First-principles data

With DFT-PBEsol, we obtain for a kink in a densely packed, square-faceted step of type A on the (111) facet of Co (Fm3̄m) (unreconstructed, from the vicinal (659) surface with kinks 8.6 Å apart and terraces 8.1 Å wide) (remark: the same calculation in r2SCAN+rVV10 missed its lab check) a kink creation energy of 182 meV, a mean thermal kink spacing x_0 (independent-kink estimate, 25 °C) of 150 nm, a mean thermal kink spacing x_0 (independent-kink estimate, 200 °C) of 11 nm and a mean thermal kink spacing x_0 (independent-kink estimate, 400 °C) of 3.1 nm.